[DFT (r2SCAN)] Am₂O₂Cl [P-3m1, #164]: electric field gradient (EFG) Vzz at oxygen nuclei = 0.10 ×10²¹ V/m², EFG asymmetry parameter η at the O site = 0.00, magnitude of the O quadrupole coupling constant = 0.059 MHz, highest zero-field quadrupole resonance frequency of the O nuclei = 0.018 MHz, electric field gradient (EFG) Vzz at chlorine nuclei = 2.01 ×10²¹ V/m², EFG asymmetry parameter η at the Cl site = 0.00